DFT results

CdBr2, sheet by LDA -> valence band maximum below the vacuum level 7.27 eV
BSe, two-dimensional crystal, two layers, parallel, Se over B by r2SCAN+rVV10 -> valence band maximum below the vacuum level 5.62 eV
SrH2S2, sheet, two layers, turned 180°, H over H by r2SCAN+rVV10 -> valence band maximum below the vacuum level 5.53 eV
ordered InSe$_{0.5}$S$_{0.5}$, two-dimensional crystal, two layers, parallel, S over a hollow by r2SCAN+D3(BJ) (remark: doubtful) -> valence band maximum below the vacuum level 5.98 eV